r²SCAN+rVV10 run on Al2Mn3Si (#65) finished: net magnetization = 1.2 μB per atom
r2SCAN run on Cr2Hf5N3 (#166) finished: net magnetization = 0.5 μB per atom
r2SCAN run on ordered TiCo2Ga0.5Al0.5 (#123) finished: net magnetization = 0.3 μB per atom
PBEsol run on ordered Mn3Al0.5Ga0.5 (#115), on the lattice of V6AlGa (remark: doubtful) finished: net magnetization = 0.5 μB per atom
TPSS run on Ni6CoFe (#25) finished: net magnetization = 1.0 μB per atom
HSE06 run on MnNi5Ga4 (P4/mmm) finished: net magnetization = 0.6 μB per atom
PBEsol run on Ni5Co7 (#25), +3% uniaxial strain along [001], other dimensions held finished: net magnetization = 1.2 μB per atom
PBEsol run on HfZrIr2Co2In2 (P-4m2), -2.4% biaxial strain in the (001) plane finished: net magnetization = 0.2 μB per atom
PBEsol run on La2NiO4 (Cmce) (remark: doubtful: it relaxed to a cell whose proportions differ from the given one's by over 8%) finished: net magnetization = 0.1 μB per atom
PBEsol run on CoPt5Mn2 (#156), +3% biaxial strain in the (0001) plane finished: net magnetization = 1.2 μB per atom
LDA run on Co2RhMgC (#123) (remark: doubtful: the smearing may have much effect on the result) finished: net magnetization = 0.1 μB per atom
r2SCAN run on Ni4EuSb2 (#166) finished: net magnetization = 1.0 μB per atom
LDA run on In3Ir4Fe (#123) finished: net magnetization = 0.5 μB per atom
LDA run on CrPt5P (P4/mmm) finished: net magnetization = 0.5 μB per atom
HSE06 run on Fe3MnB4 (#25) finished: net magnetization = 1.1 μB per atom
AM05 run on L12 Pd3V, -1% biaxial strain in the (001) plane finished: net magnetization = 0.3 μB per atom
PBEsol run on CrCo7 (P4/mmm), +3% biaxial strain in the (001) plane (remark: doubtful) finished: net magnetization = 1.0 μB per atom
HSE06 run on VBa2O3 (#12) finished: net magnetization = 0.0 μB per atom
HSE06 run on AlAu2Mn (#47), on the lattice of MnAu2Ga finished: net magnetization = 0.0 μB per atom; vs experiment: unstrained AlAu2Mn (L21, Fm-3m): saturation moment per atom = 1.05 μB (spontaneous magnetisation at 4.2 or 5 K)
r2SCAN run on Os3Ge (#221) finished: net magnetization = 0.6 μB per atom
mBEEF run on UFeGa5 (P4/mmm), +3% uniaxial strain along [110] (remark: doubtful) finished: net magnetization = 0.1 μB per atom
PBEsol run on VMnLi4As3O12 (#1) finished: net magnetization = 0.3 μB per atom
PBEsol run on Ga2Rh4CrAl (#123) finished: net magnetization = 0.0 μB per atom
HSE06 run on BiAgCuF8 (#8), -2.25% uniaxial strain along [100] finished: net magnetization = 0.1 μB per atom